| compound | symmetry | case | functional | mean in-plane tensile surface stress [N/m] |
|---|---|---|---|---|
| rhombohedral La3Pt4 (14-50) surface | R-3 | outermost layer Pt, subsurface La | r²SCAN | 1.2 |